Calculations on an interstitial P atom in hexagonal lanthanum(III) oxide with DD-RSH-CAM (remark: the guest may have taken a host atom's site; this charge state isn't settled) yield a distance from the P atom to its nearest neighbour, La (charge -3) of 2.74 Å.